Simulation summary

InGaSeS in Pm / r2SCAN meta-GGA (remark: doubtful) / static k value 14